an adlayer of chd on Ir(100), 1.86 nm² cell, chd: 1,3-cyclohexadiene by rev-vdW-DF2 (remark: not checked against measurements) => integral adsorption energy per adsorbate at 0.5 nm⁻² (negative if bound) -3.01 eV, integral adsorption energy per adsorbate at 1.1 nm⁻² (negative if bound) -2.98 eV, integral adsorption energy per adsorbate at 1.6 nm⁻² (negative if bound) -2.95 eV, integral adsorption energy per adsorbate at 2.1 nm⁻² (negative if bound) -2.94 eV, integral adsorption energy per adsorbate at 2.7 nm⁻² (negative if bound) -2.85 eV
NO(ads) on RuAl(110), mixed Al–Ru termination, surface cell area 1.01 nm² by RPBE//rev-vdW-DF2 (remark: not checked against measurements) => integral adsorption energy per adsorbate at 1.0 nm⁻² (negative if bound) -2.42 eV, integral adsorption energy per adsorbate at 3.9 nm⁻² (negative if bound) -2.54 eV, integral adsorption energy per adsorbate at 5.9 nm⁻² (negative if bound) -2.47 eV, integral adsorption energy per adsorbate at 7.9 nm⁻² (negative if bound) -2.41 eV, integral adsorption energy per adsorbate at 8.9 nm⁻² (negative if bound) -2.13 eV, integral adsorption energy per adsorbate at 11.8 nm⁻² (negative if bound) -1.50 eV